DFT results

crystal	space group	case	method	remark	formation energy [eV]
Ca$_4$AuZn	P4/mmm, tetragonal	neutral $\mathrm{Vac_{Au}}$ center, 24 atoms per supercell, pure elements as reference	PBEsol	-	1.78
Ca$_2$Ni$_2$GaC	Immm, orthorhombic	neutral $\mathrm{Vac_{C}}$ center, 24 atoms per supercell, pure elements as reference	r2SCAN+rVV10	-	1.17
La$_2$TaNbO$_8$	C2, monoclinic	neutral $\mathrm{Ar_{i}}$ center, 24 atoms per supercell, pure elements as reference	r2SCAN	-	4.52
Ca$_2$PtPd$_3$Al$_4$	P-4m2, tetragonal	neutral $\mathrm{Vac_{Pt}}$ center, 40 atoms per supercell, pure elements as reference	PBEsol	-	1.97
Ti$_3$FePd$_{12}$	P-6m2, hexagonal	neutral $\mathrm{B_{i}}$ center, 48 atoms per supercell, pure elements as reference	r2SCAN	-	0.41
ScHf$_2$Co$_4$Si$_4$	C2/m, monoclinic	neutral $\mathrm{Sc_{Hf}}$ center, 33 atoms per supercell, pure elements as reference	r2SCAN	-	0.27
Ge$_5$Si$_2$C$_9$	Pm, monoclinic	neutral $\mathrm{Ge_{i}}$ center, 32 atoms per supercell, pure elements as reference	r2SCAN	doubtful: it includes the strain energy of another functional's geometry	3.21
Zr$_3$C$_2$S	P6$_3$/mmc, hexagonal	neutral $\mathrm{Vac_{Zr}}$ center (3-fold site), 48 atoms per supercell, pure elements as reference	SOGGA	doubtful: it includes the strain energy of another functional's geometry	5.62
CdSn$_3$O$_4$	P2$_1$/m, monoclinic	neutral $\mathrm{Sn_{Cd}}$ center, 32 atoms per supercell, pure elements as reference	optB86b-vdW	doubtful: it includes the strain energy of another functional's geometry	-1.73
Sr$_2$Rh$_3$Pt	R-3m, rhombohedral	neutral $\mathrm{Vac_{Rh}}$ center, 24 atoms per supercell, pure elements as reference	PBEsol	-	1.20
MnAu$_2$Ga	Pmmm, orthorhombic	neutral $\mathrm{Ga_{Mn}}$ center, 32 atoms per supercell, pure elements as reference	r2SCAN+rVV10	doubtful: it includes the strain energy of another functional's geometry	0.79
langasite Ba$_3$Fe$_3$Si$_2$TaO$_{14}$	-	neutral $\mathrm{Vac_{Fe}}$ center, 46 atoms per supercell, pure elements as reference	AM05	not the ground state; doubtful: it includes the strain energy of another functional's geometry	4.56
Ba$_2$Pt$_4$NiGe$_3$	P-4m2, tetragonal	neutral $\mathrm{Vac_{Pt}}$ center (site 1 of 3), 30 atoms per supercell, pure elements as reference	HSE06	doubtful: it includes the strain energy of another functional's geometry	1.66
CsLi$_2$YBr$_6$	P1, triclinic	neutral $\mathrm{Vac_{Br}}$ center (site 4 of 6), 30 atoms per supercell, pure elements as reference	HSE06	-	4.16
Ti$_4$NbN$_4$	I4/m, tetragonal	neutral $\mathrm{Vac_{Ti}}$ center, 36 atoms per supercell, pure elements as reference	HSE06	doubtful: it includes the strain energy of another functional's geometry	3.89
LuPO4	I41/a	neutral Lu vacancy, 24-atom cell, from the pure elements	HSE06	doubtful: it includes the strain energy of another functional's geometry	16.32
Sc$_3$Ir$_2$Zn	P4/mmm, tetragonal	neutral $\mathrm{Ir_{Zn}}$ center, 24 atoms per supercell, pure elements as reference	PET-MAD-S 1.6 (machine-learned potential)	-	-1.40
gallium(III) antimonide	R-3m, rhombohedral	neutral $\mathrm{Vac_{Sb}}$ center, Ga-rich environment, 28 atoms per supercell	PET-MAD-S 1.6 (machine-learned potential)	-	2.32
Zr2Cu2GeSiAs2	P-4m2	neutral Zr vacancy, 32-atom cell, from the pure elements	SevenNet-0 (machine-learned potential)	-	3.44
BiIn2SbTe6	-	neutral Te vacancy (site 1 of 6) in a sheet, 20-atom cell, from the pure elements	r2SCAN	-	1.18
AuAlS$_2$	P2/c, monoclinic	neutral $\mathrm{Al_{Au}}$ center, 32 atoms per supercell, pure elements as reference	SevenNet-l3i5 (machine-learned potential)	-	-0.28
MnSn4Te5	I4	neutral Te vacancy (next to 2 Mn and 4 Sn), 30-atom cell, from the pure elements	LDA	not the ground state; doubtful: it includes the strain energy of another functional's geometry	2.36
La$_2$NTe	Cccm, orthorhombic	neutral $\mathrm{Vac_{N}}$ center, 32 atoms per supercell, pure elements as reference	r2SCAN	-	3.63
TaNbW$_2$C$_3$	R3m, rhombohedral	neutral $\mathrm{W_{Nb}}$ center, 28 atoms per supercell, pure elements as reference	HSE06	doubtful: it includes the strain energy of another functional's geometry	1.21
Y$_4$AsSe$_3$	Cmmm, orthorhombic	neutral $\mathrm{Vac_{Se}}$ center (site 2 of 2), 32 atoms per supercell, pure elements as reference	r2SCAN	-	4.43
Ga$_3$BN$_2$P$_2$	P3m1, trigonal	neutral $\mathrm{Vac_{B}}$ center, 32 atoms per supercell, pure elements as reference	HSE06	doubtful: it includes the strain energy of another functional's geometry	3.47
Sc2TeSe	R-3m	neutral Te vacancy, 28-atom cell, from the pure elements	PBEsol	-	3.28
FePtNi2	I4/mmm	neutral Ni-on-Fe antisite (site 2 of 2), 48-atom cell, from the pure elements	r2SCAN	-	0.66
MgPd$_4$As$_2$	P1, triclinic	neutral $\mathrm{Vac_{As}}$ center (site 2 of 4), 28 atoms per supercell, pure elements as reference	PBEsol	-	1.46
potassium hexafluoroiridate(IV)	P-3m1, trigonal	neutral $\mathrm{H_{i}}$ center, 27 atoms per supercell, pure elements as reference	LDA	doubtful: it includes the strain energy of another functional's geometry	-0.80
Sc$_6$Ag$_5$Cu	Immm, orthorhombic	neutral $\mathrm{Vac_{Sc}}$ center (next to 7 Ag, 1 Cu and 6 Sc), 24 atoms per supercell, pure elements as reference	SevenNet-0 (machine-learned potential)	-	1.07
Na$_2$MnSnSe$_4$	I-4, tetragonal	neutral $\mathrm{Vac_{Na}}$ center (site 1 of 2), 32 atoms per supercell, pure elements as reference	r2SCAN	-	2.85